Computed values

LiWSbO6 [R3] by r2SCAN => high-frequency relative permittivity 4.81, wavenumber of the lowest optical phonon at the Γ point 172 cm-1, top of the phonon spectrum at Γ with the LO–TO correction applied 953 cm-1, mean infrared-active phonon frequency 223 cm-1
HoIn [Pm-3m, cubic] by r2SCAN => formation enthalpy -0.58 eV per atom
Li₃Zr₃TiNi₄In₃Pb [Cm, monoclinic], temperature: 300 by Boltzmann equation in r2SCAN => average lattice thermal conductivity at 300 K from the Boltzmann transport equation with r2SCAN 4.81 W/m-K, r2SCAN BTE phonon thermal conductivity κ_ph in the direction of poorest heat conduction at 300 K 4.41 W/m-K, ratio of maximum to minimum directional lattice thermal conductivity at 300 K from the Boltzmann transport equation with the r2SCAN functional 1.19, ⟨Γ/ω⟩ (phonon BTE, r2SCAN, 300 K) 0.86 %, r2SCAN BTE coherent share of κ_lat at 300 K 3.38 %
Be₃CoS₄ [I-42m, tetragonal] by r2SCAN => largest atom-resolved magnetic moment 2.30 μB, μ_0M 0.00 T, energy gain of the FM state over the most stable alternative spin configuration -23 meV per magnetic atom
CuAu2TaSe4 [P-42m] by HSE06 => theoretical minimum vertical gap between the valence and conduction bands 2.04 eV
Rb₄Pt [Cmcm, orthorhombic] by r2SCAN+rVV10 => total magnetic moment per atom 0.00 μB/atom
Cu₂CdSiSe₃S [Cm, monoclinic] by r2SCAN => total magnetic moment per atom 0.00 μB/atom
Ag₃CuZnBeSi₂Se₇S [P1, triclinic] by r2SCAN => formation enthalpy -0.49 eV per atom